Calculated properties

crystal, space group, case, functional, remark, result
Os, P63/mmc, "free-standing 3.02 nm thick (0001) film, 14 atomic layers, 300 K, current along [11-20]", RPBE on rescaled r2SCAN geometries, not checked against measurements, ballistic conductance per width (Fermi level shifted by -0.2 eV) 48.7 G₀/nm; ballistic conductance per width (Fermi level shifted by -0.1 eV) 47.2 G₀/nm; ballistic conductance per width (Fermi level shifted by +0.1 eV) 48.8 G₀/nm; ballistic conductance per width (Fermi level shifted by +0.2 eV) 50.4 G₀/nm
single nickel atom on free-standing monolayer 1H-MoS2 with O in place of both S atoms of one column, -, -, HSE06+rVV10 on r2SCAN+rVV10 geometries, the same calculation in r2SCAN+rVV10 missed its lab check, energy relative to the free atom (at the transition state for passing through) 1.19 eV; energy relative to an adatom on the pristine sheet (at the transition state for passing through) 3.50 eV
neutral Cu atom interacting with a neutral Sr atom in vacuum, -, "most stable electronic state found, E = 0 for the dissociated atoms", scalar-relativistic ωB97M-V, not checked against measurements, interaction energy (0.25 Å apart) 11159.3 eV; interaction energy (0.3 Å apart) 7251.2 eV; interaction energy (0.35 Å apart) 4824.8 eV; interaction energy (0.4 Å apart) 3366.7 eV; interaction energy (0.45 Å apart) 2410.2 eV; interaction energy (0.5 Å apart) 1756.0 eV
reaction Rh(Me-amd)(CO)2* → Rh(CH3NC(CH3)NCH2)(CO)2* + H* on Rh(111), -, "Me-amd: N,N'-dimethylacetamidinate", r2SCAN+rVV10//rev-vdW-DF2, the same calculation in rev-vdW-DF2 missed its lab check; the slab's lower magnetic state isn't used, activation barrier from the adsorbed reactant 0.82 eV; energy of the transition state relative to the gas-phase reactant -3.40 eV